r2SCAN+rVV10 predicts that NaFe$_4$S$_4$ (space group P1, no. 1) has a volume of 19.5 A^3/atom.